Relaxed structures from a DFT study of the reaction O-SiCl3* + OH → O-SiCl2(OH)* + Cl (ligand's substitution by a radical; following O-H* + SiCl4 → O-SiCl3* + HCl; the grafted Si is bonded to one O of the surface) on α-cristobalite SiO2(101) with 4.9 single silanols per nm²

They can include metastable forms, forms that only their symmetry keeps from distorting, and reference structures, such as a clean host or a free molecule. Many lattices were held, and may come from another functional. Learned potentials proposed many of the starting structures, and made any amorphous part.

A slab (2 Cl, 16 H, 65 O and 33 Si atoms), relaxed in r2SCAN+rVV10 with the first 40 atoms held:
116
Lattice="12.8567 0 0 -2.0524 12.6918 0 0 0 27.5" pbc="T T F"
H 7.08 2.814 6
H 3.353 5.987 6
H -0.375 9.16 6
H 8.755 12.333 6
H 1.73 0.184 6.474
H 10.859 3.357 6.474
H 7.132 6.53 6.474
H 3.405 9.703 6.474
O 5.86 1.102 7.332
O 2.133 4.275 7.332
O 11.262 7.448 7.332
O 7.535 10.621 7.332
Si 6.589 2.542 7.355
Si 2.862 5.715 7.355
Si -0.866 8.888 7.355
Si 8.264 12.061 7.355
Si 2.254 0.294 7.843
O 9.266 0.518 7.774
Si 11.383 3.467 7.843
O 5.539 3.691 7.774
Si 7.656 6.64 7.843
O 1.812 6.864 7.774
Si 3.929 9.813 7.843
O 10.942 10.037 7.774
O 0 2.816 7.898
O 9.129 5.989 7.898
O 5.402 9.162 7.898
O 1.675 12.335 7.898
Si 5.232 0.017 8.345
O 2.383 1.84 8.29
Si 1.505 3.19 8.345
O 11.512 5.013 8.29
Si 10.634 6.363 8.345
O 7.785 8.186 8.29
Si 6.907 9.536 8.345
O 4.058 11.358 8.29
O 7.806 2.577 8.414
O 4.078 5.75 8.414
O 0.351 8.923 8.414
O 9.48 12.096 8.414
Si 9.111 1.723 8.844
Si 1.646 8.062 8.847
Si 10.777 11.239 8.846
O 10.41 2.679 8.864
Si 5.377 4.892 8.856
O 6.679 5.848 8.865
O 2.952 9.018 8.87
O -0.771 12.188 8.868
O 1.555 3.85 9.813
O 10.656 7.018 9.819
O 6.916 10.14 9.845
O 5.27 0.621 9.85
O 8.958 1.134 10.339
O 1.405 7.459 10.324
O 10.54 10.666 10.335
O 5.191 4.313 10.354
O 0.193 2.111 11.201
O 9.222 5.36 11.24
Si 4.65 0.361 11.317
Si 0.918 3.557 11.26
Si 10.019 6.767 11.279
O 5.497 8.501 11.346
Si 6.314 9.895 11.323
O 1.82 11.632 11.294
O -0.142 4.714 11.626
O 3.634 1.556 11.691
O 9.015 7.971 11.654
O 5.321 11.127 11.68
Si 9.507 1.389 11.841
Si 1.947 7.6 11.839
Si -1.752 10.838 11.839
Si 5.714 4.502 11.88
O -0.292 10.152 11.932
O 3.421 6.968 11.962
O 10.965 0.745 12.083
O 7.187 3.869 12.064
O 9.618 2.953 12.196
O 2.086 9.164 12.25
O -1.563 12.394 12.237
Si 12.519 1.086 12.346
O 5.826 6.062 12.281
Si 1.224 10.525 12.307
O 5.815 0.354 12.45
O 2.094 3.59 12.369
Si 8.718 4.29 12.353
O 11.206 6.749 12.375
Si 4.921 7.397 12.395
O 7.494 9.93 12.424
O 8.456 0.637 12.815
Si 3.399 2.734 12.785
O 4.691 3.701 12.848
Si -0.363 5.855 12.759
O 0.935 6.822 12.829
Si 8.831 9.094 12.814
Si 5.162 12.308 12.767
O 10.092 10.105 12.851
O -0.124 1.774 13.807
O 8.851 4.913 13.843
O 1.333 11.135 13.813
O 5.035 7.939 13.911
H 0.778 1.743 14.161
O 2.989 2.111 14.231
H 9.743 5.065 14.184
O -0.72 5.161 14.184
H -0.39 4.269 14.339
H 4.331 8.471 14.316
O 8.72 8.462 14.295
O 5.067 11.697 14.292
H 8.04 7.801 14.457
H 3.55 1.459 14.665
H 5.888 11.738 14.793
H 4.025 10.558 14.882
O 3.325 9.909 15.146
Si 1.85 10.567 15.238
Cl 0.588 9.16 15.936
Cl 1.869 12.2 16.467

A slab (2 Cl, 16 H, 65 O and 33 Si atoms), relaxed in r2SCAN+rVV10 with the first 40 atoms held:
116
Lattice="12.8567 0 0 -2.0524 12.6918 0 0 0 27.5" pbc="T T F"
H 7.08 2.814 6
H 3.353 5.987 6
H -0.375 9.16 6
H 8.755 12.333 6
H 1.73 0.184 6.474
H 10.859 3.357 6.474
H 7.132 6.53 6.474
H 3.405 9.703 6.474
O 5.86 1.102 7.332
O 2.133 4.275 7.332
O 11.262 7.448 7.332
O 7.535 10.621 7.332
Si 6.589 2.542 7.355
Si 2.862 5.715 7.355
Si -0.866 8.888 7.355
Si 8.264 12.061 7.355
Si 2.254 0.294 7.843
O 9.266 0.518 7.774
Si 11.383 3.467 7.843
O 5.539 3.691 7.774
Si 7.656 6.64 7.843
O 1.812 6.864 7.774
Si 3.929 9.813 7.843
O 10.942 10.037 7.774
O 0 2.816 7.898
O 9.129 5.989 7.898
O 5.402 9.162 7.898
O 1.675 12.335 7.898
Si 5.232 0.017 8.345
O 2.383 1.84 8.29
Si 1.505 3.19 8.345
O 11.512 5.013 8.29
Si 10.634 6.363 8.345
O 7.785 8.186 8.29
Si 6.907 9.536 8.345
O 4.058 11.358 8.29
O 7.806 2.577 8.414
O 4.078 5.75 8.414
O 0.351 8.923 8.414
O 9.48 12.096 8.414
Si 10.772 11.236 8.842
Si 9.105 1.72 8.851
O 10.41 2.673 8.865
Si 5.381 4.894 8.853
O 6.682 5.851 8.864
Si 1.651 8.066 8.855
O 2.954 9.022 8.867
O -0.775 12.184 8.872
O 5.255 0.627 9.843
O 1.534 3.803 9.839
O 10.686 7.014 9.819
O 6.945 10.189 9.818
O 8.896 1.149 10.344
O 10.504 10.62 10.314
O 5.208 4.33 10.357
O 1.462 7.502 10.359
O 9.276 5.319 11.223
O 5.522 8.511 11.228
Si 4.633 0.405 11.316
O 0.104 2.161 11.313
Si 0.909 3.564 11.307
Si 10.041 6.744 11.267
Si 6.298 9.933 11.268
O 1.754 11.698 11.311
O -0.102 4.78 11.643
O 9.013 7.941 11.615
O 5.278 11.127 11.626
O 3.644 1.631 11.662
Si 11.055 10.813 11.814
Si 9.427 1.338 11.863
Si 5.724 4.545 11.88
Si 1.966 7.698 11.888
O -0.337 10.145 11.938
O 10.891 0.68 12.021
O 7.199 3.929 12.098
O 3.446 7.096 12.091
O -1.637 12.371 12.189
O 9.579 2.901 12.254
O 5.839 6.112 12.264
O 2.064 9.264 12.291
Si 1.163 10.598 12.328
O 5.798 0.384 12.435
Si 12.427 1.05 12.365
O 2.081 3.588 12.42
Si 8.748 4.281 12.36
O 11.202 6.775 12.393
Si 4.986 7.479 12.363
O 7.476 9.941 12.38
O 8.384 0.587 12.837
Si 3.422 2.767 12.802
O 4.69 3.773 12.848
Si -0.337 5.916 12.773
Si 8.774 9.06 12.758
Si 5.092 12.242 12.795
O 0.939 6.906 12.853
O 10.058 10.063 12.86
O 8.961 4.979 13.82
O 5.15 8.18 13.825
O 1.181 11.248 13.818
O -0.243 1.621 13.87
H 9.855 4.912 14.187
O -0.703 5.236 14.206
H 6.042 8.191 14.197
O 8.443 8.35 14.183
O 4.963 11.543 14.246
O 3.146 2.121 14.259
H 8.732 7.435 14.295
H 4.785 10.597 14.273
H 0.251 1.052 14.476
H -0.192 4.468 14.486
H 3.856 1.652 14.708
H 11.022 11.166 14.847
O -1.129 11.768 15.118
Si 0.372 11.148 15.209
Cl 0.264 9.197 15.763
Cl 1.386 12.243 16.57
